DFT results

monoclinic HfO2 (space group P21/c, #14), Ir-on-Hf substitution, M_tot = 1 μ_B at q = -2, M_tot = 0 μ_B at q = -3
functional: HSE06 + one-dimensional multiphonon theory
remark: one charge is never the lowest (negative U); such values missed their lab check badly, and real capture can be far faster
direct multiphonon capture cross-section at 300 K (electron capture at charge -2): 1.2e-19 cm²
direct multiphonon capture cross-section at 150 K (electron capture at charge -2): 4.1e-21 cm²
direct multiphonon capture cross-section at 450 K (electron capture at charge -2): 6.2e-19 cm²
direct multiphonon capture coefficient at 300 K (electron capture at charge -2): 1.1e-12 cm³/s
activation energy of the capture cross-section near 300 K (electron capture at charge -2): 0.11 eV